We ran optB88-vdW//rev-vdW-DF2 on the cleavage of H2O* into OH* and H* on Al/Cu-terminated η2-CuAl(001) (setting with b shortest and a longest) (remark: the same calculation in rev-vdW-DF2 missed its lab check) and found that its Ea from the adsorbed reactant is 0.34 eV and its ETS relative to the gas-phase reactant is -0.42 eV.